Computed values

* bare Cu(100) substrate, ordered monolayer of the sulfonic acid C18H38O3S (R-SO3H → RSO3* + ½ H2, R = octadecyl), surface density 4.51 molecules per nm², 2 in each cell: rev-vdW-DF2 (remark: this kind of calculation missed its lab check; such changes were mostly too negative) work function difference (coated minus uncoated) -1.17 eV
* (2×1) Si(100) with H on every dimer atom, one each, etch step F2(g) → F (on a further Si and a further Si) + F (on the site's own Si), with the surface's Si-Si parted (the first reaction of F2 near the Si-Si dimer bond of (*Si)2(*SiH)SiH), 1.18 nm² slab cell: r2SCAN+rVV10 ZPVE correction to ΔE_rxn (product relative to separated reactants) 0.05 eV